Calculated properties

compound; symmetry; method; relative energy vs. the I41/amd polymorph [meV atom⁻¹]
zinc-blende CuCl; F-43m; PET-MAD-S 1.6+D3(BJ) (machine-learned potential); -17.67